formula & space group & functional & result \\
\hline
tetragonal BeAgNaSiS$_{4}$ & I$\bar{4}$ & r²SCAN & crystal density 3.14 g/cm³; cohesive energy 3.94 eV per atom \\
monoclinic PtLu$_{2}$Ge & P2$_{1}$/m & r²SCAN & crystal density 12.06 g/cm³; cohesive energy 5.73 eV per atom; total density of states (TDOS) at E$_{F}$ 0.158 per eV per atom \\